DFT results

Calculations on V<sub>O</sub><sup>0</sup> (site 4 of 8) in lithium triniobate [P1] (36-atom cell, from the pure elements) with r2SCAN+D3(BJ) (remark: doubtful: it includes the strain energy of another functional's geometry) yield a formation energy of 5.4 eV.

Calculations on In<sub>Ag</sub><sup>0</sup> in SnIn<sub>2</sub>AgAu<sub>2</sub> [P-4m2] (24-atom cell, from the pure elements) with TM (remark: doubtful: it includes the strain energy of another functional's geometry) yield a formation energy of -0.9 eV.

Calculations on V<sub>Al</sub><sup>0</sup> (next to 8 Al and 4 Ti) in Al<sub>4</sub>MoTi [I-4m2] (48-atom cell, from the pure elements) with PET-OMat-S (machine-learned potential) yield a formation energy of 1.4 eV.

Calculations on a neutral Zr vacancy (next to 4 S and 2 Se) in Hf2Zr2S3Se5 [P1] (24-atom cell, from the pure elements) with r2SCAN+D3(BJ) (remark: doubtful: the cell, or its vacuum, may be too small for this result) yield a formation energy of 7.4 eV.

Calculations on F<sub>i</sub><sup>0</sup> in AlLiRb<sub>2</sub>H<sub>6</sub> [P-3m1] (60-atom cell, from the pure elements) with DFT (LDA) (remark: doubtful: it includes the strain energy of another functional's geometry) yield a formation energy of -3.5 eV.

Calculations on a neutral Pt vacancy (next to 2 Au and 10 Pt) in Pt3Au [Pmmm] (32-atom cell, Pt-rich) with SevenNet-l3i5 (machine-learned potential) yield a formation energy of 0.7 eV.

Calculations on S<sub>i</sub><sup>0</sup> in Nb<sub>4</sub>TaSe<sub>2</sub>S<sub>2</sub> [C2/m] (27-atom cell, from the pure elements) with hybrid DFT (HSE06) (remark: doubtful: it includes the strain energy of another functional's geometry) yield a formation energy of 3.0 eV.

Calculations on a neutral As vacancy in Y4AsSe3 [Pm-3m] (32-atom cell, from the pure elements) with DFT-PBEsol yield a formation energy of 3.6 eV.

With DFT (r2SCAN), we obtain for a neutral La vacancy (next to 4 Ge and 3 In) in La2InGe [Amm2] (28-atom cell, from the pure elements) a formation energy of 2.9 eV.

With DFT-PBEsol, we obtain for a neutral In vacancy in In2GaAl3Sb6 [P-4m2] (24-atom cell, from the pure elements) a formation energy of 2.4 eV.

With DFT (r2SCAN), we obtain for a neutral Sb-on-Te antisite (site 1 of 2) in Y6Si2SbTe3 [P-1] (36-atom cell, from the pure elements) a formation energy of 0.7 eV.

Calculations on a neutral S-on-Rh antisite in RhBiS2 [R-3m] (28-atom cell, from the pure elements) with r2SCAN+SOC (remark: doubtful: it includes the strain energy of another functional's geometry) yield a formation energy of 3.3 eV.